Relaxed structures from a DFT study of the reaction Mo(CO)6* → Mo(CO)5* + CO* on Mo(321) precovered with 10.8 O per nm²

They can include metastable forms and reference structures, such as a clean host or a free molecule. Learned potentials proposed many of the starting structures, and made any amorphous part.

A slab (Mo99O18), relaxed in rev-vdW-DF2 with the first 45 atoms held:
117
Lattice="13.6343 0 0 -5.9991 12.2436 0 0 0 25" pbc="T T F"
Mo 0 0 6
Mo 2.363 1.36 6
Mo 4.727 2.721 6
Mo 7.09 4.081 6
Mo 9.453 5.442 6
Mo -1.818 6.802 6
Mo 0.545 8.162 6
Mo 2.909 9.523 6
Mo 5.272 10.883 6
Mo 9.271 0.291 6.841
Mo 11.635 1.652 6.841
Mo 0.364 3.012 6.841
Mo 2.727 4.373 6.841
Mo 5.09 5.733 6.841
Mo 7.453 7.093 6.841
Mo -3.818 8.454 6.841
Mo -1.454 9.814 6.841
Mo 0.909 11.175 6.841
Mo 4.908 0.583 7.683
Mo 7.272 1.943 7.683
Mo 9.635 3.304 7.683
Mo -1.636 4.664 7.683
Mo 0.727 6.025 7.683
Mo 3.09 7.385 7.683
Mo 5.454 8.745 7.683
Mo 7.817 10.106 7.683
Mo -3.454 11.466 7.683
Mo 0.545 0.875 8.525
Mo 2.909 2.235 8.525
Mo 5.272 3.595 8.525
Mo 7.635 4.956 8.525
Mo 9.998 6.316 8.525
Mo -1.272 7.677 8.525
Mo 1.091 9.037 8.525
Mo 3.454 10.397 8.525
Mo 5.817 11.758 8.525
Mo 9.817 1.166 9.366
Mo 12.18 2.526 9.366
Mo 0.909 3.887 9.366
Mo 3.272 5.247 9.366
Mo 5.636 6.608 9.366
Mo 7.999 7.968 9.366
Mo -3.272 9.328 9.366
Mo -0.909 10.689 9.366
Mo 1.454 12.049 9.366
Mo 3.109 0.111 10.19
Mo 5.454 1.474 10.215
Mo 7.804 2.822 10.224
Mo 10.153 4.171 10.219
Mo -1.11 5.535 10.177
Mo 1.268 6.901 10.178
Mo 3.642 8.263 10.191
Mo 6.007 9.624 10.2
Mo -5.262 10.999 10.208
Mo 3.456 3.124 11.027
Mo -0.712 8.557 11.044
Mo 12.359 0.414 11.078
Mo 1.096 1.773 11.069
Mo 5.806 4.476 11.065
Mo 8.178 5.832 11.076
Mo -3.087 7.188 11.057
Mo 1.652 9.928 11.062
Mo 4.008 11.288 11.069
Mo 7.97 0.682 11.918
Mo 10.321 2.054 11.948
Mo -0.936 3.416 11.905
Mo 1.422 4.766 11.884
Mo 3.78 6.116 11.913
Mo 6.163 7.491 11.949
Mo 8.548 8.835 11.922
Mo -2.708 10.181 11.898
Mo -0.364 11.554 11.914
Mo 3.626 1.056 12.749
Mo -0.55 6.444 12.697
Mo 1.859 7.779 12.725
Mo 6.597 10.537 12.735
Mo -4.602 11.907 12.697
Mo 5.946 2.399 12.772
Mo 8.267 3.722 12.824
Mo 10.725 5.054 12.766
Mo 4.234 9.147 12.755
Mo 1.616 2.719 13.496
Mo 12.837 1.261 13.617
Mo 3.897 4.039 13.554
Mo 6.205 5.446 13.595
Mo 8.599 6.708 13.644
Mo -2.649 7.99 13.622
Mo -0.282 9.321 13.627
Mo 2.088 10.672 13.639
Mo 4.462 12.095 13.641
O 0.517 7.383 14.236
Mo -2.288 10.917 14.227
O 7.757 11.501 14.218
Mo 6.013 0.031 14.287
Mo 8.298 1.309 14.311
O 9.415 4.616 14.284
O -1.773 5.968 14.262
O 2.903 8.755 14.266
O 5.29 10.155 14.251
Mo -0.632 4.162 14.398
Mo 8.82 9.649 14.406
Mo 10.562 2.789 14.526
Mo 1.64 5.679 14.534
Mo 4.013 6.914 14.598
Mo 6.397 8.297 14.627
O 0.269 2.45 14.947
O 11.404 1.03 15.03
O 4.788 5.12 15.011
O 9.589 7.889 15.03
O -1.714 9.163 15.04
O 7.196 6.494 15.055
O 0.646 10.518 15.058
O 3.03 11.855 15.071
O 11.634 3.705 15.747
O 7.526 9.296 15.78
O 5.03 7.856 15.897
O 2.586 6.245 15.96
